DFT results

Calculations on chalcopyrite CuAlTe₂ with r2SCAN yield a calculated density of 5.238 g cm⁻³, a ⟨dNN⟩ of 2.597 angstrom, a lattice constant a of 6.042 angstrom, a c-axis lattice parameter of 12.01 angstrom and an average of the 4 shortest interatomic distances from the Al site of 2.640 angstrom. Experimentally, it has a density of 5.5 g/cm³ (chalcopyrite) and a = 5.96 Å (chalcopyrite, 300 K). With PBEsol, we obtain for KRhS₂ (P3̄m1) a mean atomic volume of 19.7 Å³ per atom. Calculations on Bi2Te3-type In₂Te₃ (+2.4% strain along the [0001] axis, no transverse cell relaxation) with rVV10 (remark: without LO-TO splitting) yield a highest optical phonon frequency at Γ of 133 1/cm. Calculations on In₂GaAsBi₂ (Imm2) with HSE06 yield a density of states within about 0.2 eV of the Fermi energy of 0.030 states/eV per atom. Calculations on In₂Ga₄P₃Sb₃ (P3m1) with PET-OMAD-S (machine-learned potential) yield a lowest ω_opt(Γ) (< 0 if imaginary) of 27.49 1/cm. With r2SCAN+rVV10, we obtain for PdAg₃N (Pm3̄m) a theoretical energy band gap of 0.00 eV. Calculations on TiIn₃ (I4/mmm) with optB88-vdW yield a formation enthalpy of 0.00 eV atom⁻¹. Calculations on TiAlSe (P4/nmm) with PBEsol yield a lowest ω_opt(Γ) (< 0 if imaginary) of 109.4 1/cm.